Simulation summary

compound & space group & case & functional & substitution energy E_sub [eV] \\
\hline
Pt2Ni2Cu5Al & C2 & Au substituting for Cu (next to 2 Al, 6 Cu, 2 Ni and 2 Pt), 1 in 15 & GGA-PBEsol & 0.17 \\
trigonal Mo7CrN8 & P3m1, #156 & W substituting for Mo (site 3 of 3), 1 of 14 replaced & r²SCAN & 0.37 \\